PBEsol ΔSCF on r2SCAN+rVV10 geometries gives a surface Si atom (bonded to Cl and 2 Si, and to F of the adsorbate; 1.7 Å below the adsorbate-free surface's top heavy atom; one of 2 alike) beside reacted F2 (split into 2 × F (on Si)) on (2×1)-reconstructed Si(100) surface with each dimer atom capped by one Cl (coverage 0.85 per nm²) (remark: other products may be lower) a Si 2p3/2 binding energy (referenced to the vacuum level of the adsorbate-free surface, calibrated to one measured line) of 106.76 eV and a Si 2p3/2 BE shift from the substrate signal of 1.75 eV. HSE06 ΔSCF on r2SCAN+rVV10 geometries predicts that a surface Si atom (bonded to 3 O, and to N of the adsorbate; 1.4 Å below the adsorbate-free surface's top heavy atom) beside reacted SiH2(NEt2)2 (split into C4H12NSi (on O) and C4H10N (on Si)) on dried amorphous SiO2 surface with strained, exposed Si and a free OH density of 1.4 nm⁻² (coverage 0.69 per nm²) (remark: its lab check passed, but had no case like this; one small patch, and a learned potential made the glass; the surface is metastable, as it has a lower form; other products may be lower) has a Si 2p3/2 binding energy (referenced to the vacuum level of the adsorbate-free surface, calibrated to one measured line) of 108.16 eV and a Si 2p3/2 BE shift from the substrate signal of -0.69 eV.